First-principles data

## AsIrTe (Pmn2_1), neutral Ir vacancy defect, supercell size: 24 atoms, reference: pure elements
DFT (PBEsol) results
formation energy: 2.95 eV